Si-site As at the commensurate B20 CoSi(001)/TiN(111) heterointerface, N-terminated on the TiN side, one solute atom per 1.15 nm², matched at 6:15 surface cells, rotated by 0°, TiN strained by 1.5% and -2.4% / RPBE (remark: not checked against measurements; an idealized interface, with no sites tried inside the TiN; the host has moments that may be an artifact; the interface was relaxed in a higher electronic state) / E_seg,min (from a substitutional site in bulk CoSi, negative if bound) -0.61 eV